Calculated properties

| formula | case | theory | max. W-C bond length (adsorbate) [angstrom] |
|---|---|---|---|
| W(CH3)6 adsorbed on (112)-oriented, Si-terminated tetragonal WSi2 after prior adsorption of 7.2 H atoms/nm² | simulation cell of 1.24 nm² in the surface plane | rev-vdW-DF2 | 2.23 |